Formula & Symmetry & Functional & Remark & net magnetic moment μ [μB per atom] \\
\hline
RbAuO & I4/mmm, tetragonal & DFT (r2SCAN) & - & 0.0 \\
Ba₃Cu₂Mn₄S₈ & C2/m, monoclinic & DFT (r2SCAN) & - & 0.0 \\
cesium silver bismuth chloride double perovskite & - & r²SCAN+rVV10 & - & 0.0 \\
TlHgSbTe₃ & R3̄m, rhombohedral & r²SCAN+rVV10 & - & 0.0 \\
skutterudite cobalt triantimonide & - & DFT (r2SCAN) & - & 0.0 \\
CsPbO(CO₃) & P6̄, hexagonal & DFT (r2SCAN) & - & 0.0 \\
La₂Pt₂O₅ & P4₂/m, tetragonal & DFT (r2SCAN) & - & 0.0 \\
BaFe₃O₆ & C2/m, monoclinic & DFT (r2SCAN) & the magnetic order is undecided & 0.4 \\